gas-phase ligand exchange between WBr5 and Al(CH3)3 to form W(CH3)Br4 and Al(CH3)2Br / PBE0-D3(BJ)//ωB97X-D3(BJ) (remark: not checked against measurements; strong spin-orbit coupling is left out) / reaction enthalpy ΔHr (298 K) -70.3 kJ mol⁻¹
a-SiO2 surface with an areal OH density of 4.1 × 10¹⁴ cm⁻², reaction O-H* + O-GeMe3* → (O)2GeMe2* + CH4 (later ligand exchange; following O-H* + GeMe4 → O-GeMe3* + CH4; the grafted Ge is bonded to one O of the surface), 1.45 nm² surface cell / transition-state theory on r2SCAN+rVV10 (remark: this method missed its lab check on barriers; one patch of a glass that a learned potential made) / decimal log of the per-second rate constant for surmounting the reaction barrier at 100 °C -16.0 / decimal log of the per-second rate constant for surmounting the reaction barrier at 200 °C -10.1 / decimal log of the per-second rate constant for surmounting the reaction barrier at 300 °C -6.2 / decimal log of the per-second rate constant for surmounting the reaction barrier at 400 °C -3.5
H_i in the interface region of Al2O3 on In-terminated InP(001), 6.1 Å into the InP from interface 2, the lower cation-terminated (001) face of InP against Al2O3, bonded to 1 P at charge +1, bonded to 1 In at charge -1 / HSE06 (remark: one site in one model) / spin-only total magnetic moment of the supercell, charge state +1 0.00 Bohr magnetons / nearest-neighbor distance of the H atom, to P, charge state +1 1.422 Å / IAO charge of the H atom, charge state +1 -0.03 e
loss of one Cl atom from adsorbed SiHCl3 to the Si/Ti-terminated Ti5Si3(0001) surface, leaving SiHCl2* and Cl* / r2SCAN+rVV10//rev-vdW-DF2 (remark: the same calculation in rev-vdW-DF2 missed its lab check; run without spin, with rev-vdW-DF2's change with spin added; the program warned about an electronic state; the saddle has no imaginary mode on a rigid slab; the barrier may be too low, as DFT didn't follow the whole path; it probably has a faster way to split) / transition-state energy relative to the adsorbed reactant 0.11 eV
wurtzite AlN in P63mc, Y on Al's site next to Zn on Al's site, charge 0, spin 1/2, about Cs symmetry, nucleus: N with 3 Al at 1.85 to 1.87 Å and 1 Zn at 1.97 Å, 3.08 Å from the atom with the most spin, mean of 2 alike / r2SCAN on HSE06 geometries / ¹⁴N nuclear quadrupole coupling constant 1.04 MHz / spin-up minus spin-down electron count in the atom's Voronoi cell 0.081 electrons
ZrC in Fm-3m, cubic, K substituting for Zr / r2SCAN / net Bader charge of potassium 0.60 e / local magnetic moment on K 0 Bohr magnetons / V_rel 8.8 Å^3 / shortest K-C interatomic distance 2.53 Å
elementary step AlHCl2* → AlHCl* + Cl* on the Al/Cu-terminated θ-CuAl2(101) surface / harmonic transition-state theory on optB88-vdW//rev-vdW-DF2 (remark: the same calculation in rev-vdW-DF2 missed its lab check on barriers) / log10(kf/s⁻¹) at 200 °C 12.3 / log10(kf/s⁻¹) at 300 °C 12.5 / log10(kf/s⁻¹) at 400 °C 12.7 / log10 of the backward rate constant in site⁻¹ s⁻¹ at 300 °C and unit coverages 11.8 / log10 of the reactive sticking probability at 300 °C 0.0
IrCl(CO)3 adsorbed on Si-terminated IrSi(011) (axes b < a < c) precovered with 7.6 CH3 per nm², 1.57 nm² surface supercell / RPBE//rev-vdW-DF2 (remark: the same calculation in rev-vdW-DF2 missed its lab check on clean surfaces; an adsorbed state may be short-lived; it may split as it lands; it binds differently on the clean surface) / ΔΔE_ads vs. clean surface (positive = weaker binding) 1.82 eV
amorphous phase of Nb2O5, reaction Nb-O + H2 → Nb-H + H-O of one molecule with one Nb-O bond, one bond chosen as representative, 1.86 Å long, coordination 6 O at the attacked Nb and 2 Nb at the leaving O, angle at that O 145° / r2SCAN+rVV10 (remark: this method missed its lab check on reaction energies; a learned potential made the glass; other bonds change too; the search is unsure in glasses with a metal; reducing the cations instead may be far more favourable; the attacked bond doesn't fully break) / ΔE_rxn (vs. free molecule + empty glass, negative = favourable) 0.91 eV
cluster of 2 Zn atoms on a single layer of 1T-PtSe2, minimum-energy configuration found, non-reacted with the surface / HSE06+D3(BJ)//r2SCAN+rVV10 (remark: the same calculation in r2SCAN+rVV10 missed its lab check) / −E_form per atom of the adsorbed cluster, relative to isolated adatoms (positive = stable) 0.13 eV / adatom detachment energy (one atom, final state an isolated adatom) 0.26 eV / per-atom atomization energy of the supported cluster, to free atoms and the bare surface 0.46 eV
S diffusion along the Σ17 (410)[001] symmetric tilt grain boundary in fcc Cu / RPBE (remark: the same calculation in r2SCAN missed its lab check) / energy of substitutional S relative to the lowest-energy S configuration there 0.00 eV / relative energy of the substitutional S–vacancy pair on Cu sites, referenced to the most stable S state there 0.02 eV / ΔE of the S interstitial or interstitialcy vs. the most stable S configuration there 0.17 eV
atomic oxygen occupying a subsurface interstice of nickel/silicon-terminated NiSi(010), cell axes ordered b < a < c, 10.4 atoms/nm² of O (6 per cell), weakest-bound adatom at its most stable site with depth 2.15–4.3 Å, remaining adatoms on the surface / rev-vdW-DF2 / height h of O above the top atoms of the bare surface -2.00 Å / distance between O and the closest Si atom 1.74 Å / distance between O and the closest Ni atom 1.92 Å / minimum separation between this O and the remaining O adatoms 3.42 Å / Bader charge of the oxygen atom -1.53 e
HfO2 in Pca21, orthorhombic, La substituting for Hf, charge 0, spin 1/2, about C1 symmetry, nucleus: Hf with 7 O at 2.03 to 2.27 Å, 4.01 Å from the atom with the most spin / HSE06 (remark: a lower, rearranged state exists; the electron may be partly the host's own; the isotropic part lacks core polarization) / ¹⁷⁷Hf isotropic hyperfine parameter a_iso 13.1 MHz / ¹⁷⁷Hf anisotropic hyperfine parameter b (A∥ = a + 2b) 4.97 MHz
one Ag atom adsorbed on a freestanding 1H-MoS2 monolayer bearing one upper-surface V_S, at 2% biaxial tension / RPBE on r2SCAN+rVV10 geometries (remark: the same calculation in r2SCAN+rVV10 missed its lab check) / energy of the lowest-energy site referenced to the adatom on the pristine sheet -1.58 eV
adlayer of Cp on Al-terminated Ni2Al3(10-11), 1.21 nm² surface supercell / rev-vdW-DF2 / Φ at 3.3 adsorbates per nm² 3.85 eV / mean net charge per adsorbate from Bader analysis, coverage 3.3 per nm² -1.36 e / Φ at 4.1 adsorbates per nm² 4.28 eV / mean net charge per adsorbate from Bader analysis, coverage 4.1 per nm² -0.94 e / Φ at 5.0 adsorbates per nm² 4.27 eV / mean net charge per adsorbate from Bader analysis, coverage 5.0 per nm² -0.93 e
Co(0001) (clean surface), ordered monolayer of the phosphonic acid C6H6F9O3P (R-PO(OH)2 → RPO3H* + ½ H2, R = 1H,1H,2H,2H-perfluorohexyl), 3.17 molecules/nm², 1 per cell / rev-vdW-DF2 / number of gauche dihedrals in the tail chains 0 per cell / average number of bonds between adsorbate and surface, Nb 2 per molecule / mean bond length between adsorbate O and surface Co 2.00 Å
clean (101) face of TiO2 in the anatase structure, surface Ti atom (bonded to 5 O, and to Cl of the adsorbate; 0.8 Å below the adsorbate-free surface's top heavy atom; one of 3 alike) beside intact adsorbed TiCl4, adsorbate coverage of 0.86 per nm² / r2SCAN ΔSCF on r2SCAN+rVV10 geometries (remark: its lab check passed, but had no case like this; less sure, as electrons probably drifted into a level that the hole pulls down; less sure for a transition metal in a compound) / Ti 2p3/2 binding energy shift relative to the substrate peak -0.03 eV / final-state relaxation term in BE(Ti 2p3/2) − BE(substrate Ti 2p3/2) -0.05 eV
Ruddlesden-Popper Sr5Hf4O13, stress-free, space group Cmc21, the ideal Ruddlesden-Popper cell's axes a ≤ b / LDA (remark: this method missed its lab check) / cell length a 4.043 Å / b lattice parameter 4.043 Å / unit-cell edge length c 36.686 Å / Vf.u. 299.78 Å^3
Si dangling bond (backed by three O) with added O near the interface of nitrided SiO2 on Si(001), at a depth of 5.9 Å in amorphous SiO2 from interface 1 / HSE06 (remark: one site in one model; shallow levels aren't counted; a lower structure may be missing; the passivant also bonds to other atoms) / stable defect charge state q from VBM to CBM of Si -1 e
amorphous indium gallium oxide with an atomic In:Ga ratio of 2:1, O atom (bonded to 4 In and 1 Ga; 2.94 Å from the defect) at interstitial H (charge -1; as H on metal; nearest metals Ga at 1.6 Å, In at 2.1 Å, In at 2.6 Å, In at 3.2 Å and In at 3.5 Å) / HSE06 on r2SCAN geometries (remark: such values missed their lab check; a learned potential made the glass; usually not the lowest form at this charge; the sign means little, as η is near 1) / ¹⁷O QCC (C_Q) 2.69 MHz
the aqueous cleavage of the Si-O bond of Si(OSiH3)F2-OSiH3 (a cluster model of SiO2) by HF2⁻, 6 further explicit waters, etchant at 1 mol/L, associative path / ωB97M-V/C-PCM//B3LYP-D4 (remark: this method missed its lab check) / G_rel of the 4th TS (Si–O bond-breaking step, 25 °C, separated reactants as reference) 13.3 kJ mol⁻¹ / G(product complex) − G(separated reactants) at 25 °C -0.6 kJ mol⁻¹
AlP in F-43m, cubic, [100] tensile deformation with full transverse and shear relaxation / RPBE (remark: the same calculation in r2SCAN missed its lab check; in r2SCAN an instability sets in before the peak) / ideal tensile strength σ_ideal at the first Cauchy stress maximum 29.1 GPa
clean Al(111) + 3.6 Br/nm², recoil ejection of AlBr from the surface, COM kick to AlBr along the outward normal, E_recoil = 2.862 eV, 6 Al-Al bonds to slab, group's Al at depth 2.35 Å from topmost atom, A_cell = 0.83 nm², T = 0 K, one run / r2SCAN molecular dynamics / normal component of the AlBr kinetic energy after 23.44 fs 2.73 eV / normal component of the AlBr kinetic energy after 46.82 fs 2.32 eV / normal component of the AlBr kinetic energy after 74.09 fs 1.61 eV / normal component of the AlBr kinetic energy after 105.25 fs 0.92 eV / normal component of the AlBr kinetic energy after 152 fs 0.42 eV / normal component of the AlBr kinetic energy after 222.13 fs 0.23 eV
rutile GeO2 (P42/mnm) with Ce/(Ce+Ge) = 4.17% (1.5×10²¹ cm⁻³), periodic charge-neutral dopants, lattice of the undoped crystal from r2SCAN, site point group mmm, no spin-orbit coupling / LAK on r2SCAN geometries (remark: not checked against measurements; another form is close in energy, and other methods may prefer it) / calculated mean energy of the lowest Ce f level in the gap (above the valence band edge) 2.68 eV / calculated bottom of the lowest Ce f level in the gap (above the valence band edge) 2.68 eV / calculated top of the lowest Ce f level in the gap (above the valence band edge) 2.68 eV / filling of the lowest Ce f level in the gap 0.0 % / share on Ce of the lowest Ce f level in the gap 99 %